{"compound": "Cs2SrCl4", "space_group": "I4/mmm, #139", "method": "PBEsol+D3(BJ)", "remark": "doubtful", "hole eff. mass (directional harmonic avg.) [m_e]": 2.931}
{"compound": "Li2YLuSeS3", "space_group": "Pm, #6", "method": "vdW-DF-cx", "E_f [eV per atom]": -2.0}
{"compound": "In3Al2P3As2", "space_group": "R3m, #160", "system": "at 1.5 GPa", "method": "PET-OMat-S (machine-learned potential)", "average volume per atom [Å^3/atom]": 25}
{"compound": "SrMgGe", "space_group": "Pnma, #62", "method": "HSE06", "average volume per atom [Å^3/atom]": 26}
{"compound": "PbSiGe2", "space_group": "C2/m, #12", "system": "+2% uniaxial strain along [010]", "method": "PET-OMat-S (machine-learned potential)", "lowest optical phonon frequency at Γ (imaginary shown as negative) [cm-1]": 28.87}
{"compound": "TiPd2O6", "space_group": "P-31m", "method": "HSE06", "calculated minimum direct band gap [eV]": 2.367}
{"compound": "SrCaCu2", "space_group": "Fm-3m, #225", "method": "r2SCAN+SOC", "average volume per atom [Å^3/atom]": 24}
{"compound": "HfSSe", "space_group": "P3m1, #156", "system": "+2% biaxial strain in the (0001) plane", "method": "rVV10", "average volume per atom [Å^3/atom]": 25}
{"compound": "Ca3BPO3", "space_group": "P63/mmc", "method": "LDA", "remark": "doubtful", "hole eff. mass (directional harmonic avg.) [m_e]": 1.507}
{"compound": "Sc2Ni2Si", "space_group": "Immm, #71", "system": "-2.25% biaxial strain in the (001) plane, other dimensions held", "method": "SevenNet-l3i5 (machine-learned potential)", "lowest optical phonon frequency at Γ (imaginary shown as negative) [cm-1]": 126.4}
{"compound": "ZrW2O8", "space_group": "C2/m", "method": "rVV10", "electron effective mass m* [m_e]": 0.82}
{"compound": "Cd3Hg2SeTe4", "space_group": "I-4m2", "method": "Stillinger-Weber (force field)", "VRH shear modulus G [GPa]": 18.38, "modulus of elasticity (Hill average) [GPa]": 48.42, "elastic stiffness coefficient c11 [GPa]": 71.06, "elastic stiffness coefficient c12 [GPa]": 26.92, "elastic stiffness coefficient c13 [GPa]": 34.70, "elastic stiffness coefficient c33 [GPa]": 62.37}